Calculated properties

Crystal & Space group & Case & Method & Remark & Result \\
\hline
Hf5TiN6 & P4/mmm & -1% uniaxial strain along [100] & PBE & - & DOS within ~0.4 eV of E$_{F}$ 0.331 states/eV per atom \\
NbZr$_{3}$O$_{8}$ & R$\bar{3}$m, rhombohedral & pressurized to 2.5 GPa & PBE & doubtful & DOS within ~0.4 eV of E$_{F}$ 0.315 states/eV per atom \\
Ge2Sn5C5 & Cm & - & PBE & - & DOS within ~0.4 eV of E$_{F}$ 0.248 states/eV per atom \\
SnReS$_{2}$Se$_{2}$ & P3m1, trigonal & under biaxial strain of -3% in the (0001) plane, other dimensions fixed & PBE+D3(BJ) & - & DOS within ~0.4 eV of E$_{F}$ 0.601 states/eV per atom; E$_{strain}$ 19.67 meV/atom; mean in-plane stress (negative in compression) -4.748 GPa \\